Task: estimate the MACE-MPA-0 (machine-learned potential) result for rhombohedral AsIn4NSb2 (R3m, No. 160).
Answer: energy of formation 0.1 eV/atom

Q: What does DFT (PBEsol) give for monoclinic Bi5S12Sb3 (Pm, No. 6)?
A: The energy of formation is -0.4 eV/atom.

Q: What does PBE+U give for Na4AuNiO5 (Cmcm)?
A: The energy of formation is -1.3 eV/atom.

Task: estimate the revPBE result for tetragonal C2InPbY6 (P4/mmm, No. 123) (remark: doubtful: it includes the strain energy of another functional's geometry).
Answer: energy of formation -0.6 eV/atom

Task: estimate the DFT (r2SCAN) result for trigonal As4GaSc3 (P3m1, No. 156).
Answer: energy of formation -1.0 eV/atom

Task: estimate the PBE+U result for Be15Gd6Pd8 (Fm-3m).
Answer: energy of formation -0.3 eV/atom

Q: What does vdW-DF-cx give for an atomically thin sheet of GeS4Sb2?
A: The energy of formation is -0.3 eV/atom.

Task: estimate the PET-OMat-S (machine-learned potential) result for rhombohedral C3Sn2 (R-3m, No. 166) (remark: doubtful: it includes the strain energy of another functional's geometry).
Answer: energy of formation 1.1 eV/atom

Q: What does PBE+U give for cubic CrCsF6K2 (Fm-3m, No. 225)?
A: The energy of formation is -3.0 eV/atom.

Task: estimate the PW91 result for orthorhombic CoCu2Ti (Pmmm, No. 47) (remark: doubtful: it includes the strain energy of another functional's geometry).
Answer: energy of formation 0.0 eV/atom

Q: What does PBE+D3(BJ) give for AgH4AsO4 (P2/m)?
A: The energy of formation is -0.7 eV/atom.

Task: estimate the DFT (PBEsol) result for trigonal CN2TaW2 (P3m1, No. 156).
Answer: energy of formation -0.6 eV/atom

Task: estimate the DFT (r2SCAN) result for monoclinic NiRuSi2 (P2_1, No. 4).
Answer: energy of formation -0.6 eV/atom

Q: What does SevenNet-0 (machine-learned potential) give for Na4RuO4 (I4/m)?
A: The energy of formation is -1.3 eV/atom.

Q: What does DFT (PBEsol) give for MgZn5Se3Te3 (P3m1)?
A: The energy of formation is -0.6 eV/atom.

Q: What does SevenNet-0 (machine-learned potential) give for orthorhombic HfO4Sn (Cmmm, No. 65)?
A: The energy of formation is -2.6 eV/atom.

Q: What does LAK give for monoclinic CLiS2 (P2_1/c, No. 14) (remark: doubtful: it includes the strain energy of another functional's geometry)?
A: The energy of formation is -0.4 eV/atom.

Q: What does optB86b-vdW give for tetragonal C2TaV (P4/mmm, No. 123)?
A: The energy of formation is -0.6 eV/atom.

Task: estimate the MACE-MPA-0 (machine-learned potential) result for rhombohedral Cd2GeO6Ti (R3, No. 146).
Answer: energy of formation -2.0 eV/atom

Task: estimate the WC result for monoclinic AsIn6P5 (Cm, No. 8) (remark: doubtful: it includes the strain energy of another functional's geometry).
Answer: energy of formation -0.1 eV/atom

Q: What does WC give for rhombohedral In3N7Sc4 (R-3m, No. 166) (R-3m ordered phase, 29% dissimilar pairs)?
A: The energy of formation is -1.3 eV/atom.

Q: What does DFT (r2SCAN) give for TiO (P-62m) (remark: doubtful: it includes the strain energy of another functional's geometry)?
A: The energy of formation is -2.8 eV/atom.
In the lab, TiO (phase not stated) shows a formation enthalpy of -542.7 kJ/mol, or -2.812 eV/atom (298.15 K).

Q: What does MACE-MPA-0 (machine-learned potential) give for GeSiSb2 (R3m) (remark: doubtful: it includes the strain energy of another functional's geometry)?
A: The energy of formation is 0.2 eV/atom.

Task: estimate the DFT (PBEsol) result for tetragonal AsBaCdF (P4/nmm, No. 129).
Answer: energy of formation -1.9 eV/atom

Task: estimate the MACE-MPA-0 (machine-learned potential) result for monoclinic Al4As2NP (Cm, No. 8).
Answer: energy of formation -0.6 eV/atom

Task: estimate the DFT-LDA result for monoclinic InSb3Se3Te3 (Cm, No. 8) (remark: doubtful: it includes the strain energy of another functional's geometry).
Answer: energy of formation -0.1 eV/atom

Task: estimate the DFT-LDA result for orthorhombic tin carbide (Imm2, No. 44).
Answer: energy of formation 1.1 eV/atom

Task: estimate the DFT (PBEsol) result for orthorhombic FeMn2PtZn4 (Pmmm, No. 47).
Answer: energy of formation -0.1 eV/atom

Q: What does DFT (PBEsol) give for tetragonal AlC2GaSc6 (P4/mmm, No. 123)?
A: The energy of formation is -0.7 eV/atom.

Q: What does MACE-MPA-0 (machine-learned potential) give for CdZnTi2O6 (R3)?
A: The energy of formation is -2.5 eV/atom.

Q: What does DFT (PBE) give for tetragonal MoN3Zr2 (I4/mmm, No. 139)?
A: The energy of formation is -1.4 eV/atom.

Q: What does MACE-MPA-0 (machine-learned potential) give for orthorhombic HfO8Ti2Zr (Pmm2, No. 25)?
A: The energy of formation is -3.4 eV/atom.